DFT results

Hg2Zn4STe5 (Cm, no. 8), neutral Hg vacancy (next to 1 S and 3 Te), 36 atoms per supercell, pure elements as reference
functional: HSE
remark: doubtful: it includes the strain energy of another functional's geometry
defect formation enthalpy ΔHf: 2.35 eV